Computed values

When neutral antisite Co on the Rh sublattice in tetragonal TaRhCoZn (I-4m2) (32-atom supercell) is calculated with DFT-HSE06, the density of states within about 0.4 eV of the Fermi level is 0.265 states/eV per atom.

When orthorhombic Ti5Al3 (Fmmm) is calculated with DFT-PBEsol, the density of states within about 0.4 eV of the Fermi level is 1.106 states/eV per atom.

We ran DFT (LDA) on a neutral vacancy on the Ir sublattice in orthorhombic Mg6Ir (Cmcm) (42-atom supercell) and found that its density of states within about 0.4 eV of the Fermi level is 0.427 states/eV per atom.

When the neutral H interstitial in rhombohedral Ca2RuZn3 (R-3m) (24-atom supercell) is calculated with DFT-PBEsol, the density of states within about 0.4 eV of the Fermi level is 0.494 states/eV per atom.